| Formula | Space group | Case | Functional | Remark | Result |
|---|---|---|---|---|---|
| Co5Al2In | I4/mmm | - | HSE | doubtful | frequency of the highest optical mode at Γ in the computed cell 318.1 cm-1 |
| In₄Ni₄BiSb₃ | P4̄3m, no. 215 | - | AM05 | - | near-Fermi-level density of states (DOS, window half-width ≈ 0.4 eV) 0.424 states/eV per atom |
| Hf₂Cr₃Mn | R3̄m, no. 166 | - | optPBE-vdW | - | cell volume per atom 14.6 Å3/atom |
| Al₅P₄As | I4̄m2, no. 119 | - | r²SCAN | - | minimum optical phonon frequency ω_min at the Γ point (imaginary modes negative) 92.55 cm-1; mean phonon thermal conductivity κph at a temperature of 300 K 54.33 W m⁻¹ K⁻¹; lattice thermal conductivity perpendicular to the c axis at room temperature 64.97 W m⁻¹ K⁻¹; average lattice thermal conductivity of the isotopically pure crystal at room temperature 54.33 W m⁻¹ K⁻¹ |
| YNi₂Al₃ | P6/mmm, no. 191 | at the lattice parameters of YPd₂Al₃ | MACE-MPA-0 (machine-learned potential) | without LO-TO splitting | highest-frequency Γ mode without LO–TO splitting 336 cm-1 |
| TiV₃O₆ | R3, no. 146 | - | PET-OMat-S (machine-learned potential) | - | bulk modulus B 188 GPa |
| SnS2 | Pbcn | - | GGA-PBEsol | - | cell volume per atom 22.1 Å3/atom |
| ZnMoN₂ | P6₃/mmc, no. 194 | +0.75% biaxial strain parallel to (101̄0) | PBEsol+DMFT | - | calculated band gap 0.71 eV |